Computed values

compound & space group & functional & result \\
\hline
groatite (NaCaMn2(HPO4)2(PO4)) & - & r2SCAN+U & mean Bader charge (Na) 0.90 e; mean Bader charge (Ca) 1.68 e; mean Bader charge (Mn) 1.60 e; mean Bader charge (H) 0.67 e; mean Bader charge (P) 3.87 e; mean Bader charge (O) -1.56 e \\
Sb2S3 (antimony trisulfide) & #166 & r2SCAN+rVV10 & mean Bader charge (Sb) 1.24 e; mean Bader charge (S) -0.83 e \\
(NH4)3Zr2(SO4)F9·2H2O & #12 & r2SCAN+rVV10 & mean Bader charge (N) -1.15 e; mean Bader charge (H) 0.54 e; mean Bader charge (Zr) 2.88 e; mean Bader charge (S) 4.06 e; mean Bader charge (O) -1.38 e; mean Bader charge (F) -0.76 e \\
ZnGaON & Pmc21 & r2SCAN & mean Bader charge (Zn) 1.17 e; mean Bader charge (Ga) 1.76 e; mean Bader charge (O) -1.33 e; mean Bader charge (N) -1.60 e \\
K3CeF8 & #221 & r2SCAN & mean Bader charge (K) 0.90 e; mean Bader charge (Ce) 2.67 e; mean Bader charge (F) -0.67 e \\
KZn4As2P & P4/mmm & r2SCAN & mean Bader charge (K) 0.82 e; mean Bader charge (Zn) 0.59 e; mean Bader charge (As) -0.99 e; mean Bader charge (P) -1.18 e \\
Zr2AuC & Cmcm & r2SCAN & mean Bader charge (Zr) 1.72 e; mean Bader charge (Au) -1.26 e; mean Bader charge (C) -2.18 e \\
AsO2 & Pnma & r2SCAN+rVV10 & mean Bader charge (As) 2.37 e; mean Bader charge (O) -1.18 e \\
CsCu2I3 & #63 & r2SCAN+rVV10 & mean Bader charge (Cs) 0.83 e; mean Bader charge (Cu) 0.36 e; mean Bader charge (I) -0.52 e \\
Ba2PtSn6 & #164 & r2SCAN & mean Bader charge (Ba) 1.23 e; mean Bader charge (Pt) -1.21 e; mean Bader charge (Sn) -0.21 e \\
MnIr4Al5 & #123 & r2SCAN & mean Bader charge (Mn) -0.59 e; mean Bader charge (Ir) -2.38 e; mean Bader charge (Al) 2.02 e \\
CuMn3Fe8O16 & #160 & r2SCAN+U & mean Bader charge (Cu) 1.14 e; mean Bader charge (Mn) 1.54 e; mean Bader charge (Fe) 1.90 e; mean Bader charge (O) -1.31 e \\
Ba6Te3SeI2 & C2/m & r2SCAN+rVV10 & mean Bader charge (Ba) 1.32 e; mean Bader charge (Te) -1.50 e; mean Bader charge (Se) -1.55 e; mean Bader charge (I) -0.93 e \\
Au8Zn2Al3 & #65 & r2SCAN & mean Bader charge (Au) -0.90 e; mean Bader charge (Zn) 0.58 e; mean Bader charge (Al) 2.01 e \\
C4H9FNO3P & #19 & r2SCAN+rVV10 & mean Bader charge (C) 0.16 e; mean Bader charge (H) 0.22 e; mean Bader charge (P) 3.64 e; mean Bader charge (O) -1.48 e; mean Bader charge (N) -1.18 e; mean Bader charge (F) -0.67 e \\
τ-boride Ni20AlB14 & - & r2SCAN & mean Bader charge (Ni) 0.07 e; mean Bader charge (Al) 2.17 e; mean Bader charge (B) -0.25 e \\
Zr3CoGa5 & P-62m & r2SCAN & mean Bader charge (Zr) 1.42 e; mean Bader charge (Co) -0.92 e; mean Bader charge (Ga) -0.67 e \\
ZrMnIr2 & P4/mmm & r2SCAN & mean Bader charge (Zr) 1.78 e; mean Bader charge (Mn) 0.81 e; mean Bader charge (Ir) -1.30 e \\
SrCaAg2Bi2 & #164 & r2SCAN+rVV10 & mean Bader charge (Sr) 1.42 e; mean Bader charge (Ca) 1.42 e; mean Bader charge (Ag) -0.41 e; mean Bader charge (Bi) -1.01 e \\
RbCuTiSe2S & #63 & r2SCAN & mean Bader charge (Rb) 0.82 e; mean Bader charge (Cu) 0.44 e; mean Bader charge (Ti) 1.77 e; mean Bader charge (Se) -0.98 e; mean Bader charge (S) -1.06 e \\
Ca2Pt2Bi & #15 & r2SCAN & mean Bader charge (Ca) 1.40 e; mean Bader charge (Pt) -1.25 e; mean Bader charge (Bi) -0.31 e \\
NdScSb & #139 & r2SCAN+rVV10 & mean Bader charge (Nd) 1.20 e; mean Bader charge (Sc) 0.90 e; mean Bader charge (Sb) -2.11 e \\
Rb2LiRhBr6 & #164 & r2SCAN+rVV10 & mean Bader charge (Rb) 0.87 e; mean Bader charge (Li) 0.90 e; mean Bader charge (Rh) 0.71 e; mean Bader charge (Br) -0.56 e \\
Sc6Ni5Ru & Cmmm & r2SCAN & mean Bader charge (Sc) 1.49 e; mean Bader charge (Ni) -1.42 e; mean Bader charge (Ru) -1.84 e \\
Mg2Pd5 & #15 & r2SCAN & mean Bader charge (Mg) 1.59 e; mean Bader charge (Pd) -0.64 e \\
CsV2WO8 & #164 & r2SCAN+U & mean Bader charge (Cs) 0.92 e; mean Bader charge (V) 2.26 e; mean Bader charge (W) 3.11 e; mean Bader charge (O) -1.07 e \\
K3Hg2 & Immm & r2SCAN & mean Bader charge (K) 0.66 e; mean Bader charge (Hg) -0.99 e \\
ordered Hf0.25Zr0.75Pd3 & #123 & r2SCAN & mean Bader charge (Hf) 1.85 e; mean Bader charge (Zr) 1.81 e; mean Bader charge (Pd) -0.61 e \\
Rb3Zn2CoF9 & #164 & r2SCAN+U & mean Bader charge (Rb) 0.90 e; mean Bader charge (Zn) 1.52 e; mean Bader charge (Co) 1.54 e; mean Bader charge (F) -0.81 e \\
Ca2Pt4AlSi3 & #115 & r2SCAN & mean Bader charge (Ca) 1.43 e; mean Bader charge (Pt) -1.83 e; mean Bader charge (Al) 1.98 e; mean Bader charge (Si) 0.82 e \\
SrAu4Ga8Si & #99 & r2SCAN & mean Bader charge (Sr) 1.42 e; mean Bader charge (Au) -1.18 e; mean Bader charge (Ga) 0.46 e; mean Bader charge (Si) -0.41 e \\
Ba2Rh3O8 & C2/m & r2SCAN & mean Bader charge (Ba) 1.63 e; mean Bader charge (Rh) 1.58 e; mean Bader charge (O) -1.00 e \\